HSE predicts that W substituting for Ta (next to 8 Ta) in Ta8Pt (Fmmm) (1 in 32) has an average DOS within approximately ±0.4 eV of the Fermi level of 0.663 states/eV per atom.
r²SCAN gives TiCoSn (P63/mmc) an average DOS within approximately ±0.4 eV of the Fermi level of 0.844 states/eV per atom.
optB86b-vdW gives WPdNi2Ge2 (P4mm) an average DOS within approximately ±0.4 eV of the Fermi level of 0.714 states/eV per atom.
GGA-PBEsol predicts that Cu_Se^{×} (next to 2 Cu and 2 Pd) in PdCu2Se4 (Imma) (28-site supercell) has an average DOS within approximately ±0.4 eV of the Fermi level of 0.606 states/eV per atom.
r²SCAN gives Sc_Pt in A15 Nb3Pt (1/8 substitution) an average DOS within approximately ±0.4 eV of the Fermi level of 0.961 states/eV per atom.
HSE predicts that Zn_Si in Nb5Si2P (Fmmm) (1/8 substitution) has an average DOS within approximately ±0.4 eV of the Fermi level of 0.373 states/eV per atom.
HSE predicts that Ba4AgAs (P2/m) has an average DOS within approximately ±0.4 eV of the Fermi level of 0.759 states/eV per atom.
GGA-PBEsol predicts that Vac_In^{×} (site 2 of 4) in Mg2In9Sn (P4/mmm) (24-site supercell) has an average DOS within approximately ±0.4 eV of the Fermi level of 0.448 states/eV per atom.
AM05 predicts that Hf3NbAl2C2 (P3m1) has an average DOS within approximately ±0.4 eV of the Fermi level of 0.343 states/eV per atom.
GGA-PBEsol gives Al_Sn (site 1 of 3) in Ba2Ir3AgSn4 (C222) (1/12 substitution) an average DOS within approximately ±0.4 eV of the Fermi level of 0.681 states/eV per atom.
HISS gives HfTi4N (P-1) an average DOS within approximately ±0.4 eV of the Fermi level of 0.457 states/eV per atom.
DFT-LDA gives Ir substituting for Si in NiSi2 (Fm-3m) (1 in 16) an average DOS within approximately ±0.4 eV of the Fermi level of 0.331 states/eV per atom.